First-principles data

Task: estimate the r2SCAN molecular dynamics result for the recoil ejection of W from the surface of (110) surface of tungsten, initially bare, with 10.6 hydrogen atoms added per square nanometer (surface-normal outward recoil, W with 10 W-W / 3 W-H bonds to the surface, 1.06 Å below the topmost atom, lateral cell 0.85 nm², 0 K) (remark: not checked against measurements; the free atom's calculated spin isn't the real one's).
Answer: estimated final outward KE of ejected W following a recoil of 11.64 eV 0.56 eV and estimated final outward KE of ejected W following a recoil of 14.69 eV 3.72 eV